r2SCAN+rVV10 predicts that KRbS (Pnma, #62) has an effective electron mass in the a direction of 0.32 mₑ, an electron effective mass along the c axis of 0.32 mₑ and an effective mass of electrons along the crystallographic b axis of 0.34 mₑ. r2SCAN meta-GGA gives ferroelectric colemanite (CaB3O4(OH)3·H2O) an effective mass of electrons along the crystallographic b axis of 0.54 mₑ, an electron effective mass along an axis tilted 14 degrees from [10−1] of 0.58 mₑ and an electron effective mass along an axis tilted 7 degrees from [101] of 0.63 mₑ.